First-principles data

Sr2CaCu3O6 (P4/mmm) / r2SCAN+U / states at the Fermi level per eV per atom of its element (Sr 4d) 0.032 / states at the Fermi level per eV per atom of its element (Ca 3d) 0.003 / states at the Fermi level per eV per atom of its element (Cu 3d) 0.35 / states at the Fermi level per eV per atom of its element (O 2p) 0.29
Mn3Fe5 (Pmm2) / r²SCAN / states at the Fermi level per eV per atom of its element (Mn 3d) 0.50 / states at the Fermi level per eV per atom of its element (Fe 3d) 0.71